With rev-vdW-DF2, we obtain for Cl on Se's site beside Cl on Se's site in the same plane in free-standing monolayer 2H-WSe2 (remark: not checked against measurements) a neutral-state formation energy with gaseous Cl2 and solid selenium as the reference phases of 1.66 eV. Calculations on F on S's site beside a vacancy of S across the layer in free-standing monolayer 2H-MoS2 with r2SCAN+rVV10 (remark: a lower bound, as the guest's own compounds aren't counted; not checked against measurements) yield a defect formation energy in the neutral charge state, Mo-rich limit, F2 gas as the F reservoir of -0.78 eV and a defect formation energy in the neutral charge state, S-rich limit, F2 gas as the F reservoir of 2.00 eV. With HSE06, we obtain for Ga-for-W substitution in a freestanding 2H-phase WS2 monolayer (remark: not checked against measurements) a formation energy when neutral (from solid Ga and bcc W) of 4.94 eV. With rev-vdW-DF2, we obtain for rhenium atom replacing molybdenum in a free-standing MoSi2N4 monolayer (remark: depends on the cell's size; not checked against measurements) a neutral-state formation energy with hcp rhenium and body-centred cubic molybdenum as the reference phases of 2.16 eV. Calculations on NH substituting for Te in freestanding monolayer 2H-MoTe2 with rev-vdW-DF2 (remark: a lower bound, as the guest's own compounds aren't counted; not checked against measurements) yield a formation energy in the neutral charge state in the Mo-rich limit, with N and H referenced to gas-phase N2 and H2, respectively of -0.61 eV and a formation energy in the neutral charge state in the Te-rich limit, with N and H referenced to gas-phase N2 and H2, respectively of -0.34 eV. Calculations on substitutional vanadium at the Pt site in free-standing monolayer 1T-PtSe2 with HSE06 (remark: a hybrid suits the metal reservoir poorly; not checked against measurements) yield a formation energy when neutral (from bcc V and fcc Pt) of -0.73 eV. Calculations on substitutional point defect Ag_B in an unsupported h-BN monolayer with HSE06 (remark: depends on the cell's size; not checked against measurements) yield a formation energy when neutral (from fcc Ag and α-B) of 9.60 eV. With r2SCAN+rVV10, we obtain for Ge-for-Se substitution in a freestanding 2H-phase MoSe2 monolayer (remark: not checked against measurements) a formation energy when neutral (from diamond-structure Ge and solid Se) of 3.00 eV. Calculations on a vacancy of In in free-standing monolayer InSe with r2SCAN+rVV10 (remark: not checked against measurements) yield a formation energy for q = 0 with μ_In = E(bulk In) of 2.84 eV, an E_f (q = 0, In-rich) of 2.84 eV and an E_f (q = 0, Se-rich) of 1.64 eV.